DFT results

Formula  Space group  Case  Theory  Remark  Result
Cl at the Σ19 (331)[1-10] symmetric tilt grain boundary in fcc Cu  -  taking the place of copper atoms, 0.9 solute atoms per square nanometre  LAK + Landauer transport  the same calculation in r2SCAN missed its lab check on pure metals' clean boundaries; may not be converged  ΔRA relative to the clean boundary 0.125 fΩ m²; area-specific resistance 0.389 fΩ m²; mean electron reflection probability 31.0 %; areal Landauer conductance 0.7966 ×10¹⁵ S/m²
Ti substituting for Nb in amorphous Ni60Nb40  -  averaged over sites  PBEsol on r²SCAN geometries  not checked against measurements; a learned potential made the glass; only 2 sites gave a value; sites were chosen for an easy hop of the host's atom  binding energy to a neighboring Nb vacancy (positive = attractive) 0.00 eV; jump barrier into an adjacent niobium vacancy 0.59 eV
Ir  Fm-3m  Ca_Ir  optB86b-vdW on r²SCAN geometries  not checked against measurements  heat of solution of Ca from bulk calcium 0.41 eV
non-crystalline WO3  -  reaction W-O + HF → W-F + H-O of one molecule with one W-O bond, arithmetic mean across 3 typical bonds  rev-vdW-DF2 on r²SCAN+rVV10 geometries  the same calculation in r2SCAN+rVV10 missed its lab check on reaction energies; a learned potential made the glass; its cells are open ones, with large voids; the search is unsure in glasses with a metal; at some sites the attacked bond doesn't fully break  reaction energy relative to the gas-phase molecule and the pristine glass (negative = exothermic) 0.01 eV